Calculated properties

## Ga vacancy near the SiO₂/GaN(11̄00) interface, z = 0.6 Å into GaN, with z = 0 at interface 2, site surrounded by 3 N and 1 O nearest neighbours
r2SCAN results
remark: one site in one model; a metastable level in HSE06; a nearby site is lower; a lower state of another sort isn't counted; not converged with the cell's size; the same calculation in HSE06 missed its lab check
(-2/-3) charge transition level above the VBM of GaN: 2.20 eV